First-principles data

compound, space group, case, theory, remark, log₁₀(N_vac/N_host) for a trapped Cl fraction of 0.5 at T = 100 °C, log₁₀(N_vac/N_host) for a trapped Cl fraction of 0.5 at T = 400 °C, log₁₀(N_vac/N_host) for a trapped Cl fraction of 0.5 at T = 800 °C
O2 Ru1, P4₂/mnm, Cl trapped at a vacancy of Ru, r2SCAN meta-GGA, "not checked against measurements; run without spin, though r2SCAN would give the crystal moments", -43.9, -24.5, -15.4